First-principles data

Formula & Symmetry & Theory & Plasma energy [eV] & √⟨v_F²⟩ [×10⁵ m/s] & Product of resistivity and mean free path [×10⁻¹⁶ Ω m²] & Minimum unscreened plasma frequency [eV] & Highest plasma frequency ω_p in any direction [eV] & Resistivity scaling figure of merit ρλ for the best axis [×10⁻¹⁶ Ω m²] \\
\hline
TiNb₂P & Cmcm & r²SCAN & 3.57 & 3.98 & 16.5 & 3.50 & 3.71 & 15.9 \\
V₄InC₂P & P6̄m2 & r²SCAN & 3.10 & 2.84 & 16.0 & 2.38 & 3.40 & 13.4 \\
Mg₈PtSn₂ & Immm & r²SCAN & 4.16 & 7.11 & 21.4 & 3.51 & 4.95 & 16.2 \\
Ag₅Cl₇ & P1̄ & r²SCAN+rVV10 & 1.94 & 3.17 & 43.9 & 0.20 & 3.08 & 18.3 \\
PuNi3-type GdFe₃ & - & r²SCAN & 2.68 & 2.65 & 24.8 & 2.38 & 2.82 & 23.9 \\
Mg₂GaAs & R3̄m & r²SCAN & 3.40 & 6.16 & 28.2 & 1.68 & 4.00 & 21.2 \\
Au5Si2Te7 & C2 & r²SCAN+rVV10 & 1.99 & 3.73 & 50.2 & 1.55 & 2.30 & 36.7 \\
La₃SnO & C2/m & r²SCAN+rVV10 & 1.73 & 2.42 & 44.7 & 1.21 & 2.02 & 34.4 \\